Simulation summary

1. NiC (space group F-43m): r2SCAN+rVV10 formation energy 0.92 eV/atom
2. (331) cubic MnNiGe surface (space group F-43m, cubic): r²SCAN surface energy 1.52 J/m2
3. Ti3MoMn6Al2 (space group P3m1): r²SCAN (remark: the magnetic order is undecided) largest atomic moment 2.76 μB, magnetisation 0.03 T, size of the spin polarisation at Fermi level 3 %
4. cubic WCo6Ge (space group Fm-3m, cubic): r²SCAN volume 11.4 Å³/atom
5. monoclinic GeSi2Te5 (space group P2_1/c, monoclinic): HSE06+D3 calculated band gap 0.96 eV
6. hexagonal AlTaWO7 (space group P6_3mc, hexagonal): r2SCAN+rVV10 formation energy -2.75 eV/atom
7. monoclinic PtCrTe2 (space group C2/m, monoclinic): r²SCAN (remark: the magnetic order is undecided) net magnetic moment 0.98 μB/atom
8. (31-1) monoclinic InGaS3 surface (space group Cc, monoclinic): r2SCAN+rVV10 surface energy 0.58 J/m2
9. tetragonal Zr2Mn5Sn3 (space group P4/nmm, tetragonal): r²SCAN (remark: the magnetic order is undecided) largest atomic moment 4.04 μB, magnetisation 0.43 T, size of the spin polarisation at Fermi level 25 %, lead of parallel spins over the best other order -67 meV per magnetic atom
10. (102) triclinic C30H10O2N10S12 surface (space group P-1, triclinic): r2SCAN+rVV10 surface energy 0.19 J/m2
11. rhombohedral Cr2GeC (space group R-3m, rhombohedral): r²SCAN formation energy -0.02 eV/atom
12. hexagonal NbCoB (space group P-62m, hexagonal), double counting: fixed, kelvin: 600: r2SCAN+DMFT at 600 K with a fixed double counting magnetic ions' share of the states at the poorer edge of the gap by DMFT, taken as 0 if there is no gap or a wide band sets it 0.00 %
13. (001) tetragonal Na4CdOF4 surface (space group P4/mmm, tetragonal): r²SCAN surface energy 0.34 J/m2
14. triclinic Pd13As2 (space group P-1, triclinic): r²SCAN density 11.19 g/cm³, energy above competing phases 40 meV/atom, cohesive energy 4.11 eV/atom, states at Fermi level 0.59 per eV per atom
15. trigonal In2VTe4 (space group P-3m1, trigonal), start: r²SCAN: DFT (r2SCAN) band gap of the r2SCAN run from which G0W0 starts 0.60 eV
16. trigonal ZnBeMo2N4 (space group P3m1, trigonal): r²SCAN bulk modulus 274 GPa
17. monoclinic NaNiCoVO6 (space group C2, monoclinic), start: HSE06: DFT (HSE06) band gap of the HSE06 run from which G0W0 starts 2.08 eV
18. orthorhombic ScPtSi (space group Pnma, orthorhombic): r²SCAN density 8.95 g/cm³, energy above competing phases -56 meV/atom, cohesive energy 6.06 eV/atom, states at Fermi level 0.36 per eV per atom
19. hexagonal Ni2P: r2SCAN+rVV10 density 7.61 g/cm³, cohesive energy 4.96 eV/atom, states at Fermi level 0.632 per eV per atom; vs lab value: density = 7.2 g/cm³ (pycnometry)
20. triclinic CoGaGeO5 (space group P-1, triclinic): r2SCAN+U density 5.82 g/cm³
21. orthorhombic TiMoCo2Ge2 (space group Pmn2_1, orthorhombic): r2SCAN+rVV10 formation energy -0.36 eV/atom
22. orthorhombic LaIrS3 (space group Pnma, orthorhombic): r²SCAN volume 19.7 Å³/atom
23. Zn3Fe2GeS8 (space group Pc): r²SCAN largest atomic moment 3.42 μB, magnetisation 0.00 T, lead of parallel spins over the best other order -483 meV per magnetic atom
24. monoclinic IrV2O7 (space group C2/c, monoclinic): PET-MAD, harmonic, on a structure that the potential relaxed and DFT didn't lowest optical phonon at Γ (negative if imaginary) by a learned potential 122 cm⁻¹, highest phonon at Γ without the LO shift by a learned potential 894 cm⁻¹, lowest phonon among the waves that double the cell (negative if imaginary) by a learned potential 48 cm⁻¹, most imaginary phonon (negative, or 0 if there is none) by a learned potential 0 cm⁻¹, top of the phonon spectrum by a learned potential 911 cm⁻¹, mean phonon frequency by a learned potential 400 cm⁻¹